{"compound": "HfSSe", "space_group": "#156", "method": "PBE+D3(BJ)", "elastic constant C33 [GPa]": 44.58, "elastic constant C44 [GPa]": 12.90}
{"compound": "Mn2NCl", "space_group": "#156", "system": "AFM, alternating (11-20) planes", "method": "revTPSS", "density of states within about 0.2 eV of the Fermi level [states/eV per atom]": 0.254, "largest spin moment on one atom [μB]": 3.515}
{"compound": "HfZrO4", "space_group": "#65", "method": "BLYP", "energy relative to the P-4m2 structure [meV/atom]": -31.41}
{"compound": "Al", "space_group": "#225", "system": "-1% (001) biaxial strain", "method": "PBEsol", "density of states within about 0.2 eV of the Fermi level [states/eV per atom]": 0.381, "mean Fermi velocity [10⁵ m/s]": 14.85, "mean in-plane stress, positive in tension [GPa]": -2.019}
{"compound": "PbSiGe2", "space_group": "#156", "method": "PBE", "density [g/cm³]": 5.840, "mean distance to the nearest neighbour [Å]": 2.520, "lattice constant a [Å]": 4.203, "lattice constant c [Å]": 7.074, "mean distance from the Pb site to its 4 nearest neighbours [Å]": 2.704}
{"compound": "CsCl-type RuSi", "space_group": "#221", "system": "under an applied pressure of 3 GPa", "method": "PBEsol", "remark": "doubtful", "density of states within about 0.2 eV of the Fermi level [states/eV per atom]": 0.111}
{"compound": "AuVO2", "space_group": "#166", "method": "PBE", "net magnetic moment [μB per atom]": 0.27}
{"compound": "BaMnPbSb", "space_group": "Imm2", "method": "MACE-MPA-0 (machine-learned potential)", "lowest optical phonon at the zone centre (negative if imaginary) [cm⁻¹]": 13.84}
{"compound": "Cd3Br4Cl2", "space_group": "#2", "system": "(100) in-plane biaxial strain of -3.6%, no out-of-plane cell relaxation", "method": "PBE0@PBE", "calculated band gap [eV]": 4.88}
{"compound": "Cu2SSe", "space_group": "P3m1", "system": "at 20 GPa", "method": "PBE", "change in volume [%]": -16.54}
{"compound": "AlBP2", "space_group": "#160", "method": "r2SCAN", "calculated band gap [eV]": 0.84}
{"compound": "BeCr3Al9", "space_group": "#194", "method": "PBE", "largest spin moment on one atom [μB]": 0.000}